EuB2O3F2 in #185
functional: r2SCAN+rVV10
formation energy from the elements: -3.2 eV/atom

Ti6MoIr in #59
functional: r2SCAN
volumetric mass density: 7.39 g/cm³
cohesive energy of the solid: 5.46 eV/atom
electronic density of states at the Fermi level N(EF): 1.16 per eV per atom

Li2Ce2Bi3 in #166
functional: PBE
average volume per atom: 30 Å³/atom

KAg4Br5 in #82
functional: r2SCAN
average volume per atom: 33 Å³/atom